PtPdIn [C2/m, no. 12], +5.4% shear strain between [010] and [001] by HISS => mean density of states in a window of roughly ±0.2 eV centred on EF 0.230 states/eV per atom, E_strain 10.53 meV/atom, τ 3.775 GPa
Ge5Si3 [Cm] by DFT-PBEsol (remark: without LO-TO splitting) => maximum zone-center phonon frequency (no LO-TO splitting) 401 1/cm
Cu3PSe4 [P-43m], -1% biaxial strain in the (001) plane by DFT-PBEsol => mean density of states in a window of roughly ±0.2 eV centred on EF 0.324 states/eV per atom, E_strain 0.858 meV/atom, average of the two in-plane principal stresses (tension taken as positive) -0.711 GPa
CsLi2TeCl [I4mm, no. 107] by r2SCAN-L (remark: doubtful) => direction-averaged hole mass mh (harmonic mean) 1.240 mₑ